Formula & Symmetry & Method & Remark & Volume per atom [Å³ per atom] \\
\hline
Mn4SeTe3 & P4mm & PBE+D3(BJ) & not the ground state & 20.3 \\